First-principles data

Formula	Symmetry	Theory	Crystallographic density Dx [g/cm³]	E_coh [eV per atom]	DOS(EF) [per eV per atom]
monoclinic vanadium manganese boride VMn2B3	C2/c, monoclinic	r2SCAN meta-GGA	6.17	5.51	0.40